Simulation summary

PdCu5Zn4 intermetallic [C2/m] was studied in r²SCAN, where its R at λ = 450 nm equals 51 %, its R at λ = 550 nm equals 65 %, its R at λ = 633 nm equals 80 % and its R at λ = 650 nm equals 82 %.